We ran r2SCAN ΔSCF on r2SCAN+rVV10 geometries on a surface Ru atom (bonded to 9 Ru, and to N of the adsorbate; 0.1 Å above the adsorbate-free surface's top heavy atom) beside intact adsorbed (3-aminopropyl)triethoxysilane on clean Ru(0001) surface (coverage 0.63 per nm²) (remark: its lab check passed, but had no case like this) and found that its Ru 3d5/2 BE (vs. EF, one-point calibration to experiment) is 279.80 eV, its Ru 3d5/2 binding energy shift relative to the substrate peak is -0.19 eV, its initial-state contribution to the substrate-referenced ruthenium 3d5/2 binding-energy shift is -0.15 eV and its final-state (screening) contribution to the Ru 3d5/2 binding energy shift from the substrate line is -0.04 eV.
When a Ru atom (in O2Ru; bonded to 2 O, and to 2 Si of the surface) of reacted RuO4 (split into O2Ru (on Si) and 2 × O (on Si)) on 2×1-reconstructed Si(100) slab with both atoms of every dimer singly F-terminated (coverage 0.85 per nm²) is calculated with HSE06 ΔSCF on r2SCAN+rVV10 geometries (remark: its lab check passed, but had no case like this; its calibration, in a metal, may not carry over; other products may be lower; less sure, as electrons probably drifted into a level that the hole pulls down; less sure for a transition metal in a compound), the Ru 3d5/2 BE (vs. E_vac of the adsorbate-free surface, one-point calibration to experiment) is 288.67 eV.
When a surface Ru atom (bonded to H, 6 Al and 4 Ru; level with the adsorbate-free surface's top heavy atom) beside intact adsorbed (2,4-dimethylpentadienyl)(ethylcyclopentadienyl)ruthenium on bare (110) face of RuAl (coverage 1.00 per nm²) is calculated with RPBE ΔSCF on r2SCAN+rVV10 geometries (remark: its lab check passed, but had no case like this; partly dissociated, with a bond stretched by over 18%; its calibration, in a metal, may not carry over), the Ru 3d5/2 BE (vs. EF, one-point calibration to experiment) is 278.51 eV.
When a Ru atom (in O3Ru; bonded to 3 O, and to Ge of the surface) of reacted RuO4 (split into O2Ru (on Ge and Si), O (on Si) and O (on Ge and Si)) on dimerized (100) face of Si0.5Ge0.5, each dimer carrying OH on its silicon atom and H on its germanium atom, with the OH groups zigzagging from side to side along the row (coverage 0.82 per nm²) is calculated with PBEsol ΔSCF on r2SCAN+rVV10 geometries (remark: its lab check passed, but had no case like this; one random arrangement of the alloy; its calibration, in a metal, may not carry over; other products may be lower; less sure, as electrons probably drifted into a level that the hole pulls down; less sure for a transition metal in a compound), the Ru 3d5/2 BE (vs. E_vac of the adsorbate-free surface, one-point calibration to experiment) is 285.49 eV.